Simulation summary

Q: What does PBE0-D3(BJ)//ωB97X-D3(BJ) give for the gas-phase ion-pair formation e⁻ + HfCl(NMe2) → HfCl⁺ + NMe2⁻ + e⁻ (remark: not checked against measurements; the spin-orbit correction may lower a closed shell slightly too much)?
A: The thermodynamic threshold energy at 0 K is 10.52 eV.

Q: What does r2SCAN give for F interstitial in amorphous In-Ga-Zn-O (In:Ga:Zn = 2:1:1) (fluoride-type F with nearest neighbors Ga and In at 2.05 and 2.41 Å, defect in the -1 state) (remark: a learned potential made the glass)?
A: The highest defect-mode frequency in the harmonic, fixed-host approximation is 310 cm⁻¹ and the Bader effective charge of that F is -0.82 e.

Q: What does B3LYP-D4/C-PCM give for the second transition state in the aqueous cleavage of the Zr-N bond of Zr(OH)3-NH2 (a cluster model of the oxidised surface of a nitride of Zr) by F⁻ (3 further explicit waters, etchant at 1 mol/L, a path on which the metal first binds the new group; at this point: Zr-N breaks)?
A: The interatomic distance r(Zr-N) for the bond to the departing group is 3.121 Å and the imaginary frequency (absolute value) is 94 cm⁻¹.

Task: estimate the r2SCAN-D4//ωB97X-D3(BJ) result for the gas-phase dissociative ionization e⁻ + GaCl2(OPh) → GaCl2 + OPh⁺ + 2 e⁻ (remark: not checked against measurements).
Answer: thermodynamic threshold energy at 0 K 11.47 eV

Task: estimate the harmonic transition-state theory on RPBE//rev-vdW-DF2 result for the reaction CCHCCHO* + O* → CCHCCO* + OH* on the Ru(10-11) surface.
Answer: 200 °C forward rate constant per site at unit coverages, log10(k/s⁻¹) -6.2, 300 °C forward rate constant per site at unit coverages, log10(k/s⁻¹) -2.9, 400 °C forward rate constant per site at unit coverages, log10(k/s⁻¹) -0.5 and base-10 logarithm of the per-site reverse rate constant in s⁻¹ at 300 °C and unit coverages 0.1

Task: estimate the HSE06 result for H on As's site in zinc-blende AlAs (F-43m).
Answer: shortest H–Al bond length, q = -2 1.62 Å and off-center displacement of H (charge state -2) 1.09 Å

Task: estimate the r2SCAN result for wurtzite GaN alloyed with Dy at 25% of the cation sites (zero external stress, random alloy modelled by one Ga$_{36}$Dy$_{12}$N$_{48}$ SQS) (remark: not checked against measurements).
Answer: low-frequency dielectric constant for E ⊥ c, clamped cell 11.10 and low-frequency dielectric constant for E ∥ c, clamped cell 13.46

Task: estimate the optB86b-vdW on r2SCAN geometries result for a neutral Al vacancy in Al1 C1 Ta2 (P6$_{3}$/mmc, No. 194) (remark: not checked against measurements).
Answer: defect formation energy with the Al chemical potential set to bulk Al 2.91 eV